Calculated properties

r2SCAN+rVV10 for the defects, against the other code's G0W0 band edges predicts that MgCdSe2 [P-4m2] has a p-type doping limit above the G0W0 VBM of 0.90 eV and an n-type pinning energy below the G0W0 conduction band minimum of -0.63 eV.

r2SCAN+rVV10 for the defects, against the other code's G0W0 band edges gives Mg$_2$ZnAs$_2$ [#156] a p-type doping limit above the G0W0 VBM of -0.04 eV and an n-type pinning energy below the G0W0 conduction band minimum of 0.04 eV.